Formula	Symmetry	Case	Method	Remark	log10 of the vacancy concentration per host atom required to trap 50% of the H at 100 °C	log10 of the vacancy concentration per host atom required to trap 50% of the H at 400 °C	log10 of the vacancy concentration per host atom required to trap 50% of the H at 800 °C
TaSi₂	P6₂22, hexagonal	one H atom captured by the Si monovacancy	r2SCAN	not checked against measurements	-14.0	-8.1	-5.3